First-principles data

| crystal | space group | system | functional | remark | result |
|---|---|---|---|---|---|
| hexagonal CoSe | P6_3/mmc | - | optB88-vdW | - | electronic density of states near the Fermi level (within about 0.2 eV) 1.002 states/eV per atom |
| orthorhombic LaScIn2N4 | Cmmm | - | PBEsol | - | electronic density of states near the Fermi level (within about 0.2 eV) 0.077 states/eV per atom |
| orthorhombic CoTeI | Pmmn | uniaxial ε_[100] = +2.4%, ε⊥ = 0 | OFR2 | - | electronic density of states near the Fermi level (within about 0.2 eV) 0.400 states/eV per atom |
| SrCuZn2Ga | Imm2 | - | r2SCAN+SOC | - | electronic density of states near the Fermi level (within about 0.2 eV) 0.472 states/eV per atom |
| trigonal HfCrSi2C4 | P3m1 | - | MS-PBEl | - | electronic density of states near the Fermi level (within about 0.2 eV) 0.061 states/eV per atom; spin polarization near the Fermi level 95.63 %; maximum site-projected spin moment 2.070 μ_B |
| TiTaAl | P63/mmc | - | MS2 | - | electronic density of states near the Fermi level (within about 0.2 eV) 0.388 states/eV per atom |
| tetragonal NbCu3 | P4/mmm | - | HSE06 | - | electronic density of states near the Fermi level (within about 0.2 eV) 0.481 states/eV per atom; avg. Fermi velocity vF 5.518 10⁵ m/s |
| tetragonal SrPt2B2N | I4/mmm | under 5 GPa | HSE06 | - | electronic density of states near the Fermi level (within about 0.2 eV) 0.198 states/eV per atom |
| tetragonal Mg3Ir2Ag | P4/mmm | - | HSE06 | - | electronic density of states near the Fermi level (within about 0.2 eV) 0.236 states/eV per atom |
| cubic Cu3Pt | Pm-3m | - | LAK | - | electronic density of states near the Fermi level (within about 0.2 eV) 0.381 states/eV per atom; avg. Fermi velocity vF 6.076 10⁵ m/s |
| trigonal InNiVBr6 | P312 | - | optB86b-vdW | not the ground state | electronic density of states near the Fermi level (within about 0.2 eV) 0.709 states/eV per atom; spin polarization near the Fermi level 47.08 %; maximum site-projected spin moment 2.218 μ_B |
| rhombohedral BaPdAlGa | R3m | - | PBEsol | - | electronic density of states near the Fermi level (within about 0.2 eV) 0.755 states/eV per atom; avg. Fermi velocity vF 3.767 10⁵ m/s |
| AlB3As4 | R3m | at 10 GPa | r2SCAN+rVV10 | - | electronic density of states near the Fermi level (within about 0.2 eV) 0.063 states/eV per atom |
| cubic AgCu4In | F-43m | - | HSE06 | - | electronic density of states near the Fermi level (within about 0.2 eV) 0.324 states/eV per atom |
| trigonal Mo2RhS2Se4 | P3m1 | - | r2SCAN-L | - | electronic density of states near the Fermi level (within about 0.2 eV) 0.288 states/eV per atom |
| trigonal NbW3TiC5 | P3m1 | - | r2SCAN | - | electronic density of states near the Fermi level (within about 0.2 eV) 0.426 states/eV per atom; spin polarization near the Fermi level 15.96 %; maximum site-projected spin moment 0.101 μ_B |